First-principles data

Ta on the In site in bixbyite In2O3 (Ia-3, no. 206) (on the 24d site with 6 O neighbours at a mean 2.19 Å) was studied in r2SCAN meta-GGA, where its distance from the Ta atom to its nearest neighbour, O (charge +2) equals 1.97 Å and its displacement of the Ta atom from the lattice site (charge +2) equals 0.01 Å.
Within r2SCAN meta-GGA, the F-doped Σ5 (310)[001] symmetric tilt grain boundary in bcc W (interstitial, 1.26 solute atoms per nm²) is found to have a shortest F-W distance of 2.11 Å, a Bader charge of the F solute of -0.83 e and an expansion normal to the boundary, relative to the clean one of 0.05 Å.
Within r²SCAN+rVV10, the reaction Si-O + HF → Si-F + H-O of one molecule with one Si-O bond in densified glassy SiO2 (at one 1.62 Å bond picked as typical, with the attacked Si bonded to 4 O, and the leaving O to 2 Si at an angle of 139° to the bond) (remark: barely checked against measurements; the glass is a bond-switching model; probably about 0.2 eV too low, to judge by coupled cluster on molecules; the attacked bond doesn't fully break) is found to have a transition-state energy (relative to the free gas and the empty glass) of 1.03 eV and an activation barrier (from the molecule's lowest state beside the bond) of 1.11 eV.
Within r²SCAN-D4//ωB97X-D3(BJ), the gas-phase electron-impact dissociative ionization e + CHI2 → CI2⁺ + H + 2e (remark: not checked against measurements) is found to have a thermochemical threshold energy at 0 K of 11.86 eV.
Within ωB97M-V without VV10//ωB97X-D3(BJ), gaseous IrCp(NMe3) (name: (cyclopentadienyl)(trimethylamine)iridium) is found to have a dipole moment of 4.20 D.
*CH3CH(CH3)CH2C(CH3)CH3 → *CH3CH(CH3)CHC(CH3)CH3 + *H over Ru(0001) was studied in optB88-vdW//rev-vdW-DF2 (remark: the same calculation in rev-vdW-DF2 missed its lab check), where its activation barrier from the adsorbed reactant equals 0.38 eV.
Within transition-state theory on rev-vdW-DF2//r²SCAN+rVV10, the reaction [C8H17S]* + MoCl5 → Cl* + [C8H17S]MoCl4* at a full inhibitor layer of 1-octanethiol (bound by OctSH → C8H17S* + ½ H2; 5.9 per nm²) on bare Mo(110) (1.54 nm² cell, gas at 10 Pa) (remark: not checked against measurements; from a constrained structure, not a true saddle; the adsorbed precursor is ionized, so this holds only at about one per cell; the top may be a constrained point on the way into the layer; with estimated vibrations) is found to have a Arrhenius activation energy of the reaction from the adsorbed state (400 °C) of 3.22 eV and a log10 of the rate constant of the reaction from the adsorbed state in s⁻¹ (400 °C) of -11.7.
the gas-phase dissociative electron attachment e⁻ + NHSiMe3 → (CH3)2SiNH + CH3⁻ (parent molecule: trimethylsilylaminyl radical) was studied in ωB97M-V//ωB97X-D3(BJ) (remark: not checked against measurements), where its thermochemical threshold energy at 0 K equals 1.76 eV.
the gas-phase reaction Mg(NiPr2)2 → Mg(NiPr2) + NiPr2 was studied in ωB97M-V//PBE0-D3(BJ) (remark: not checked against measurements), where its bond dissociation enthalpy at 298 K equals 314.9 kJ/mol, its Gibbs energy of reaction at 298 K and 1 bar equals 257 kJ/mol, its Gibbs energy of reaction at 500 K and 1 bar equals 214 kJ/mol and its Gibbs energy of reaction at 700 K and 1 bar equals 171 kJ/mol.
Ca on the Hf site in m-HfO2 (charge -2, no free-carrier scattering, 1e20 defects/cm³, averaged over directions) was studied in PBEsol (partly with r²SCAN force constants) + T-matrix and Boltzmann transport (remark: the same calculation in r2SCAN missed its lab check on dopants that give free carriers; the defect's scattering is probably a little low; the host's anharmonic force constants fit less well than usual), where its lattice thermal conductivity at 300 K (free paths limited by boundaries to 20 nm) equals 4.79 W/(m K), its lattice thermal conductivity at 300 K (free paths limited by boundaries to 100 nm) equals 7.39 W/(m K) and its lattice thermal conductivity at 300 K (free paths limited by boundaries to 1000 nm) equals 10.3 W/(m K).
SnO2 (P42/mnm) with Hf on 3.12% of the Sn sites (8.6×10²⁰ cm⁻³) (periodic array of neutral dopants, at the undoped r2SCAN lattice, no spin-orbit coupling) was studied in LAK on r²SCAN geometries (remark: not checked against measurements), where its dopant scattering potential for electrons (rms matrix element times cell volume, between states 0.66 Å⁻¹ apart and 1.28 eV from the band edge) equals 61 eV Å³.
Within r2SCAN meta-GGA, the Σ11 (77-1)/(-5-57)[1-10] asymmetric tilt grain boundary in fcc Rh (remark: this method missed its lab check) is found to have a grain boundary energy of 1.277 J/m² and an excess volume per area of 0.26 Å.
wurtzite-phase Zn0.67Mg0.33O with an uncompensated oxygen vacancy concentration of 6.25% of O sites (stress-free, one quasi-random Zn32Mg16O45 cell, uniform polarization reversal through the layered hexagonal structure) was studied in r²SCAN+rVV10, where its volume per cation site (at the transition state) equals 21.76 Å³, its c/a ratio (at the transition state) equals 1.281 and its calculated band gap (at the transition state) equals 2.08 eV.
Within DFT-LDA, wurtzite GaN containing 16.7 at.% gadolinium relative to total cations (stress-free, one quasi-random Ga40Gd8N48 cell) (remark: not checked against measurements) is found to have a lattice constant a of 3.262 Å and a lattice constant c of 5.223 Å.
Within ωB97M-V without VV10//ωB97X-D3(BJ), gaseous CI3 (name: triiodomethyl radical) (remark: not checked against measurements) is found to have a mean static electronic polarizability of 17.4 Å³.
Within DD-PBE0 on HSE06 geometries, a N–O defect pair (N_i–O_i) in 4H-SiC (P6_3mc, no. 186) (4H polytype, charge +2, spin 1/2, about Cs symmetry, nucleus: Si with 4 C at 1.86 to 1.97 Å, 2.81 Å from the atom with the most spin, mean of 2 alike) is found to have a net spin on the atom (in its Voronoi cell) of 0.042 electrons.
Within RPBE, GaN (P6_3mc, no. 186) (wurtzite structure, under a constant hydrostatic tension of 2 GPa, in tension along [2-1-10], other stresses relaxed, stress and strain counted from the hydrostatic state) is found to have a true tensile stress (at 30% tensile strain) of 30.7 GPa and a true tensile stress (at 32.5% tensile strain) of 30.0 GPa.
Cl loss from SiCl2CH3* to give SiClCH3* and Cl* on the Si-terminated (10-11) facet of hexagonal-phase MoSi2 was studied in r²SCAN+rVV10//rev-vdW-DF2 (remark: the same calculation in rev-vdW-DF2 missed its lab check), where its activation barrier from the adsorbed reactant equals 0.27 eV.
a single Ru adatom on Cu(100) with Ti in a quarter of its top layer was studied in transition-state theory on r²SCAN+rVV10 with PBEsol's prefactor (remark: not checked against measurements; the adatom is metastable, as it's lower once it enters or rearranges the surface; the program warned about an electronic state; the added element's arrangement is assumed), where its rate per path of hopping in the easiest direction (25 °C) equals 3.2e-08 s⁻¹, its rate per path of hopping in the easiest direction (100 °C) equals 0.00041 s⁻¹, its rate per path of hopping in the easiest direction (250 °C) equals 20 s⁻¹ and its rate per path of hopping in the easiest direction (400 °C) equals 7900 s⁻¹.
the isolated neutral Co–Tl diatomic system (lowest electronic state found, head-on collision, by centre-of-mass energy) was studied in scalar-relativistic CCSD(T) (remark: not checked against measurements), where its distance of closest approach (at 300 eV) equals 0.892 Å.
Within HSE06 ΔSCF on r²SCAN+rVV10 geometries, a C atom (in a molecule with no bond to the surface; bonded to 3 H and O) of intact adsorbed MeOH on Si(100)-(2×1), with one OH and one H on each dimer, and every OH on the same side of the row (coverage 0.85 per nm²) is found to have a core-level C 1s binding energy (from the vacuum level of the adsorbate-free surface, calibrated to one measured line) of 290.89 eV.
Within RPBE, an adsorbed tungsten cluster of 5 atoms on the clean Ta-terminated θ-TaN(0001) surface (unreacted with the surface) (remark: the same calculation in r2SCAN+rVV10 missed its lab check; a larger cell may hold a lower, longer shape) is found to have an energy of the heaped or upright form less the flat-lying form of 1.08 eV.
near-interface oxygen vacancy in a-SiO2/a-InGaZnO4, structural model 2 (0.5 Å into the amorphous InGaZnO4 from interface 1, total charge +2, reaction: H in the O vacancy + H on a nearby anion → the vacancy + H2) was studied in HSE06 hybrid DFT (remark: one path at one site in one model; an end point may not be fully relaxed; the reactants have a lower arrangement; not checked against measurements), where its forward barrier equals 1.06 eV and its reaction energy (final less initial state) equals 0.30 eV.
Sb on the Mo site in α-MoTe2 was studied in r²SCAN+rVV10 (remark: this charge state isn't settled), where its Bader charge of the Sb atom (defect charge -1) equals 0.53 e.